Computed values

* Hg2Mg3ZnSSe5 (Cm): DFT-r2SCAN volume 26 Å³/atom